The point defect Te_{P} in AlNa3P2 (Ibam, #72) (6.25% Te doping) was studied in HSE06 hybrid DFT, where its calculated widest band gap in the vicinity of the Fermi level equals 1.674 eV, its calculated energy of the lowest unoccupied state relative to the highest occupied state equals 0.000 eV and its highest spin magnetic moment among all atomic sites equals 0.017 μB.

MgPbO2 (P4mm) was studied in rev-vdW-DF2, where its a equals 3.996 Å, its c equals 13.50 Å, its D_calc equals 6.089 g/cm³, its ⟨dNN⟩ equals 2.146 Å and its mean interlayer d-spacing equals 13.50 Å.

ordered NiGe0.5Si0.5 (Pmc21, #26) was studied in PET-OMat-S (machine-learned potential), where its average volume per atom equals 13 A^3/atom.

Within PET-OMat-S+D3(BJ) (machine-learned potential), the (010) surface of brookite TiO2 (Pbca) (13.9 Å film) is found to have a surface energy σ of 1.3 J m-2. Experiment gives TiO2 (brookite, Pbca) a mean surface energy of 1 J/m² (calorimetry).

PtSn2ZrSe8 (P2/m, #10) was studied in LAK, where its orientationally averaged effective hole mass (harmonic average) equals 0.534 m0.

Within PBE+D3(BJ), the point defect Hg_{In} in GaInAsSb (R3m, #160) (on 1 of 7 sublattice sites) (remark: doubtful: it includes the strain energy of another functional's geometry) is found to have a ΔE_sub of 0.9 eV.

The point defect Se_{S} (site 1 of 4) in SnBa2S4 (P21/c, #14) (on 1 of 16 sublattice sites) was studied in r2SCAN+rVV10, where its calculated widest band gap in the vicinity of the Fermi level equals 2.249 eV and its calculated energy of the lowest unoccupied state relative to the highest occupied state equals 2.249 eV.

InScYN3 (I4mm, #107) was studied in SevenNet-l3i5 (machine-learned potential), where its formation energy from the elements equals -1.1 eV per atom.

The (111) surface of Mg3P2 (magnesium phosphide) (Pn-3m, #224) (13.9 Å thick) was studied in r2SCAN meta-GGA, where its ⟨dNN⟩ equals 2.543 Å, its slab thickness between the outermost nuclei equals 11.38 Å and its separation of the closest pair of atoms equals 2.448 Å.

Within DFT (PBE), the (11-20) surface of TiAl (P-6m2) (8.5 Å film) is found to have a work function φ of 3.4 eV.

Within DFT (PBEsol), a neutral Fe vacancy in FeNi6Sb (P4/mmm) (32-atom cell) is found to have a DOS within ~0.4 eV of EF of 0.890 states/eV per atom, a spin polarisation in the vicinity of the Fermi level of -33.26 %, a net spin magnetisation per cell of 17.43 μB and a highest spin magnetic moment among all atomic sites of 2.877 μB.

Within DFT (PBEsol), AgRbF3 (I4/mcm, #140) is found to have an a of 6.160 Å and a c of 8.646 Å. As measured, AgRbF3 (I4/mcm) has a = 6.335, c = 8.44 Å (tetragonal distorted perovskite).